Compound  Symmetry  Functional  Computed band gap [eV]
tetragonal cadmium scandium oxide CdSc₂O₄  P4̄2m  HSE06  4.22
Lu2AlSn3O6  C2/m  HISS  0.00